DFT results

Formula & Symmetry & Theory & Result \\
\hline
SrYSi4 & I-4m2 & r2SCAN meta-GGA & volume 21.0 Å³ per atom \\
K2Tl4(CO3)3 & Cm & r2SCAN meta-GGA & formation energy -1.43 eV per atom \\